Calculations on an extra S atom in amorphous Ti37Al27C36 (in one cell, at the most stable site, with nearby atoms Al 2.29, Ti 2.32, Ti 2.42, Ti 2.48, Ti 2.52, Ti 2.84 Å away) with r²SCAN (remark: a most stable site has a host atom moved to another place, and a lower one may have been missed; a learned potential made the glass) yield a vibrational frequency ν$_{min}$ of S (lowest of 3 modes, fixed host) of 223 cm⁻¹, a rigid-host ν$_{vib}$(S) for the middle of the three modes of 314 cm⁻¹ and a sulfur vibrational wavenumber in the fixed host (highest of three modes) of 382 cm⁻¹.